Computed values

r²SCAN+rVV10 predicts that the band of the Hf-Cl stretch of Cl bonded to Hf and Ru (2 modes per cell) at the reacting site after the step HfCl4 → HfCl3* + Cl* on Ru(0001) with no preadsorbed species (in-plane cell area of 1.0 nm²) (remark: such values missed their lab check in r2SCAN+rVV10; the product may have lower forms) has a harmonic frequency ω of the band's lowest-frequency mode of 310 cm⁻¹ and a harmonic wave number of the uppermost mode in the band of 316 cm⁻¹.
transition-state theory on r²SCAN+rVV10 gives the reaction [C5H12O2Si]H* + RuO4 → [C5H12O2Si]ORuO2(OH)* at a full inhibitor layer of trimethoxy(propyl)silane (bound by Si(nPr)(OMe)3 + H* → SiC5H13O2* + CH4O; 2.8 per nm²), less one molecule per cell, on amorphous SiO<sub>2</sub> with 4.1 OH per 100 Å² of surface (1.45 nm² periodic slab, gas held at 10 Pa) (remark: not checked against measurements; one patch of a glass that a learned potential made; the slab has a lower form; with estimated vibrations) a log10(net TOF / s⁻¹) at 150 °C, without competing reactions of -2.6, a log10(net TOF / s⁻¹) at 250 °C, without competing reactions of -2.1 and a log10(net TOF / s⁻¹) at 350 °C, without competing reactions of -1.8.
HSE06 on r²SCAN geometries predicts that an In atom (bonded to 6 O; 2.53 Å from the defect) at interstitial H (charge -1; as a hydroxyl; nearest metals Zn at 2.4 Å, In at 2.5 Å, Zn at 2.5 Å, Zn at 2.9 Å and Ga at 3.1 Å) in low-density a-InGaZnO<sub>4</sub> model with ρ = 4.75 g·cm⁻³ (remark: such values missed their lab check, which had only other elements; a learned potential made the glass; metals trap two of the electrons, and in HSE06 such forms are almost never as stable as charge +1) has a quadrupole coupling constant C_Q of ¹¹⁵In of -121 MHz.
r²SCAN+rVV10 gives a slab model of the orthorhombic Pca21 HfO<sub>2</sub> (101) surface (free-standing, 8 cation layers) (c-axis polarization, substitution of 2 F for one O on both sides of the slab (1 per side, cell area 36 Å²)) (remark: not checked against measurements; it may have no barrier to the lower form; only metastable) a mean cation Bader charge Q<sub>B</sub> in cation layer 7 from the positively polarised surface of 2.65 e and a mean cation Bader charge Q<sub>B</sub> in cation layer 8 from the positively polarised surface of 2.67 e.